Simulation summary

Within DFT (PBE), a (101̄0)-oriented surface of rhombohedral magnesium germanium nitride (MgGeN₂) (space group R3̄m, #166) (film 5.1 angstroms in thickness) (remark: doubtful: it includes the strain energy of another functional's geometry) is found to have a γ_surf of 1.59 J m-2.

A (010)-oriented surface of orthorhombic ScGaAlN₃ (space group Imm2, #44) (film 4.3 angstroms in thickness) was studied in MACE-MPA-0 (machine-learned potential), where its γ_surf equals 0.89 J m-2.

A (100)-oriented surface of monoclinic RuNiGeSi (space group P2₁, #4) (film 4.7 angstroms in thickness) was studied in r2SCAN meta-GGA, where its γ_surf equals 1.57 J m-2.

A (100)-oriented surface of tetragonal yttrium tetraboride (YB₄) (space group P4/mbm, #127) (film 7.0 angstroms in thickness) was studied in PET-OMat-S (machine-learned potential), where its γ_surf equals 2.21 J m-2.

A (100)-oriented surface of orthorhombic strontium zirconate (space group Pnma, #62) (film 11.8 angstroms in thickness) was studied in DFT (PBE), where its γ_surf equals 1.08 J m-2.

A (010)-oriented surface of monoclinic Cu₃In₂AlO₆ (space group C2/m, #12) (film 9.6 angstroms in thickness) was studied in DFT-LDA (remark: doubtful: it includes the strain energy of another functional's geometry), where its γ_surf equals 1.24 J m-2.

The (010) surface of orthorhombic NiGe (space group Pnma) (3.4 Å film) was studied in SevenNet-l3i5 (machine-learned potential), where its γ_surf equals 0.76 J m-2.

Experimentally, Au (fcc, Fm-3m) has a mean surface energy of 1.4 J/m² (solid surface tension). Within DFT (PBE), the (111) surface of Au (space group Fm-3m) (12.0 Å film) is found to have a γ_surf of 0.75 J m-2.

Within PET-OMat-S (machine-learned potential), a (100)-oriented surface of orthorhombic In₂Al₃P₅ (space group Imm2, #44) (film 6.0 angstroms in thickness) is found to have a γ_surf of 0.79 J m-2.

Within DFT (PBEsol), a (112̄0)-oriented surface of hexagonal W₂MoN₃ (space group P6̄m2, #187) (film 7.1 angstroms in thickness) is found to have a γ_surf of 2.20 J m-2.

In the lab, Ag (Fm-3m) shows a mean surface energy of 1.14 J/m². A (0001)-oriented surface of hcp silver (film 9.5 angstroms in thickness) was studied in EAM (force field), where its γ_surf equals 0.62 J m-2.

The (010) surface of InSn (space group C2/m) (9.9 Å film) was studied in SevenNet-l3i5 (machine-learned potential), where its γ_surf equals 0.23 J m-2.

A (100)-oriented surface of orthorhombic ZrTiSi₂ (space group Pmn2₁, #31) (film 3.7 angstroms in thickness) was studied in DFT (PBE) (remark: doubtful: it includes the strain energy of another functional's geometry), where its γ_surf equals 1.96 J m-2.

The (110) surface of ZrPtSn (space group F-43m) (11.3 Å film) was studied in SevenNet-l3i5+D3(BJ) (machine-learned potential), where its γ_surf equals 1.71 J m-2.

A (001)-oriented surface of epsilon-iron monosilicide (film 6.6 angstroms in thickness) was studied in DFT (PBEsol), where its γ_surf equals 2.53 J m-2.

A (100)-oriented surface of alpha-rubidium tetrafluoroaluminate (space group P4/mbm, #127) (film 10.4 angstroms in thickness) was studied in PET-MAD-S 1.6 (machine-learned potential), where its γ_surf equals 0.52 J m-2.

The (110) surface of Cs2LiCl3 (space group Cmcm) (4.2 Å film) was studied in PET-OMAD-S (machine-learned potential), where its γ_surf equals 0.15 J m-2.

Measurements on SiO2 (amorphous) find a mean surface energy of 0.26 J/m² (296 K, total surface energy (enthalpy), heat of solution). Within DFT-LDA, a (110)-oriented surface of orthorhombic tridymite (silica) (space group C222₁, #20) (film 4.4 angstroms in thickness) is found to have a γ_surf of 0.73 J m-2.

Within PET-MAD-S 1.6+D3(BJ) (machine-learned potential), a (110)-oriented surface of zinc-blende cadmium sulfide (film 16.8 angstroms in thickness) is found to have a γ_surf of 0.58 J m-2.

Within SevenNet-l3i5 (machine-learned potential), a (112̄0)-oriented surface of trigonal MgZnO₂ (space group P3m1, #156) (film 6.5 angstroms in thickness) is found to have a γ_surf of 1.09 J m-2.

A (110)-oriented surface of orthorhombic CuZnO₂ (space group Pmma, #51) (film 7.9 angstroms in thickness) was studied in PBEsol+D3(BJ) (remark: doubtful: it includes the strain energy of another functional's geometry), where its γ_surf equals 1.09 J m-2.

A (010)-oriented surface of monoclinic Sc₂AlInN₄ (space group Cm, #8) (film 4.7 angstroms in thickness) was studied in r2SCAN+D3(BJ)-ATM (remark: doubtful: it includes the strain energy of another functional's geometry), where its γ_surf equals 2.63 J m-2.

A (100)-oriented surface of orthorhombic WMoSi₄ (space group Cmmm, #65) (film 6.7 angstroms in thickness) was studied in DFT-LDA, where its γ_surf equals 2.56 J m-2.

A (100)-oriented surface of orthorhombic sodium tantalate (NaTaO₃) (space group Cmcm, #63) (film 10.8 angstroms in thickness) was studied in DFT (PBEsol) (remark: doubtful: it includes the strain energy of another functional's geometry), where its γ_surf equals 0.34 J m-2.